Q: What does r2SCAN give for Zn at the In position in rhombohedral Ti5In2N3 (space group #166) (1 in 8)?
A: The electronic density of states near the Fermi level (within about 0.4 eV) is 0.499 states/eV per atom.

Task: estimate the PBEsol result for a neutral O vacancy defect (site 5 of 8) in triclinic ordered Cd2Sn2.5Ge0.5O8 (space group #2) (26-atom cell, from the pure elements).
Answer: E_form 2.72 eV

Q: What does PBEsol give for the (010) surface of InAlSe2 (space group P-1) (15.1 Å film)?
A: The ionization energy is 5.08 eV.

In the lab, undoped TiO2 (phase not stated) shows a band gap of 3.0 eV (bulk).
Q: What does r2SCAN give for Na at the Ti position in ramsdellite TiO2 (space group #62) (1 in 8) (remark: doubtful)?
A: The theoretical largest energy gap near the Fermi level is 0.850 eV.

Q: What does PBEsol give for monoclinic Sr2VN3 (0 0 1) (space group #15) (6.1 Å film)?
A: The ionization energy is 3.81 eV.

Q: What does r2SCAN give for InSnGaTe3 (space group Fmm2)?
A: The electronic density of states near the Fermi level (within about 0.4 eV) is 0.404 states/eV per atom.

Task: estimate the PBEsol result for a neutral Co vacancy defect (15-fold site) in hexagonal Co5Si3 (space group #193) (32-atom cell, Co-rich).
Answer: E_form 0.73 eV

Task: estimate the PET-MAD-S 1.6+D3(BJ) (machine-learned potential) result for orthorhombic CuGa3AsPTe2 (space group #24).
Answer: G_VRH 34.27 GPa, isotropic Young's modulus in the Voigt–Reuss–Hill (VRH) scheme 86.82 GPa, highest phonon frequency at q = 0 for the cell used in the calculation 340.2 cm-1, E_mix (ref. CuGa3As2Te2 and CuGa3P2Te2, both P-4m2) 1.261 meV atom⁻¹, ν_VRH 0.267 and aggregate compressional wave velocity V_P 4.423 km s⁻¹

Task: estimate the PBEsol result for Zn at the Ti position in tetragonal Ti2C (space group #141) (1 in 16).
Answer: electronic density of states near the Fermi level (within about 0.4 eV) 0.603 states/eV per atom

Q: What does PBEsol give for tetragonal ordered In0.4Ga0.4Al0.2As (1 0 0) (space group #119) (6.2 Å film)?
A: The ionization energy is 4.92 eV.

Q: What does HSE06 give for tetragonal Sc3BC3 (1 1 0) (space group #123) (4.7 Å film)?
A: The theoretical electronic band gap is 0.52 eV.

Task: estimate the HSE06 result for a neutral Ta vacancy defect in cubic TaWCr4 (space group #216) (24-atom cell).
Answer: electronic density of states near the Fermi level (within about 0.4 eV) 0.577 states/eV per atom

Q: What does HSE06 give for Cd at the Li position in orthorhombic Rb2LiAs (space group #63) (1 in 8) (remark: doubtful: it includes the strain energy of another functional's geometry)?
A: The substitution energy E_sub is 0.98 eV.

Q: What does PBEsol give for monoclinic Zn2Cr3O8 (1 0 0) (space group #12) (9.5 Å film)?
A: The surface formation energy is 0.51 J m-2.

Q: What does PBEsol give for tetragonal LaTeSe2O (space group #129)?
A: The V/N is 23.1 A^3/atom.

Q: What does PBEsol give for Zn substituting for Fe (next to 5 Co and 3 Fe) in Fe5Co3 (space group R-3m) (1 in 20)?
A: The substitution energy E_sub is 0.03 eV.